With PET-MAD-S 1.6 (machine-learned potential), we obtain for AuCu3-type Pt₃Y a Hill-averaged shear modulus GH of 68.93 GPa, an E_Hill of 180.0 GPa, a C11 of 231.4 GPa, a C12 of 116.3 GPa, a C44 of 77.76 GPa and a polycrystalline Poisson's ratio ν (Hill average) of 0.306. Calculations on LiPN2 [I-42d] (+1% uniaxial strain along [100]) with r2SCAN (remark: doubtful) yield a harmonic mean of the directional hole effective masses of 1.182 m0. Calculations on sinoite (disilicon dinitride oxide) (+1% axial strain in the [010] direction) with PBE yield a computed direct gap Eg,dir of 5.025 eV. Calculations on ScAlN2 [P3m1] (+2.4% biaxial strain in the (0001) plane) with PET-OMAD-S (machine-learned potential) yield a mean phonon thermal conductivity κph at a temperature of 300 K of 58.17 W m-1 K-1, a basal-plane (⊥ c) lattice thermal conductivity at T = 300 K of 57.61 W m-1 K-1, a lattice thermal conductivity parallel to c (300 K) of 59.27 W m-1 K-1 and an average κL at 300 K (isotopically pure) of 58.19 W m-1 K-1. Calculations on GeSi₃ [P3m1] ((0001) plane strained biaxially by -1%) with GFN1-xTB (tight binding) yield a computed band gap of 0.4 eV. With LDA, we obtain for CsCl-type CuPd a C11 of 237.9 GPa, a C12 of 195.2 GPa, a C44 of 121.3 GPa and a polycrystalline Poisson's ratio ν (Hill average) of 0.366. With HSE06@PBE, we obtain for wurtzite cadmium selenide (-3% biaxial strain in (0001), no Poisson relaxation) a computed band gap of 1.5 eV. When unstrained CdSe (hexagonal, P63mc) is measured, the band gap is 1.8 eV. Calculations on WTaN2 [P3m1] (on the lattice of WMoN2) with r2SCAN+rVV10+SOC yield a computed band gap of 0.0 eV.